First-principles data

r²SCAN+rVV10 with HSE06 band edges predicts that Cd_In in AgCd2InS4 in #121 (in the growth that favours it most) has a formation energy E_f of the defect with charge +1 for a Fermi level at the top of the valence band of 1.73 eV, a formation energy E_f of the defect with charge 0 for a Fermi level at the top of the valence band of 1.37 eV and a formation energy E_f of the defect with charge -1 for a Fermi level at the top of the valence band of 1.50 eV.